- a-HfO2 (6.7 OH/nm²), reaction O-H* + HfCp(OMe)3 → O-Hf(OMe)3* + CpH (HfCp(OMe)3 = (cyclopentadienyl)trimethoxohafnium) at a full inhibitor layer of (dimethylamino)trimethylsilane (bound by SiMe3(NMe2) + H* → SiC3H9* + C2H7N; 2.5 per nm²), less one molecule per cell,, cell footprint 1.19 nm², gas pressure set to 10 Pa: transition-state theory on HSE06-D3(BJ)//r²SCAN+rVV10 (remark: not checked against measurements; one patch of a glass that a learned potential made; with estimated vibrations) Arrhenius E_a of the reaction from the adsorbed state at 250 °C 0.97 eV, log k (base 10, k in s⁻¹) for the surface reaction from the adsorbed state at 250 °C 2.7, common logarithm of the rate coefficient for the reverse process (per second) at 250 °C -2.7, log10 of the reaction probability per surface collision at 250 °C -4.8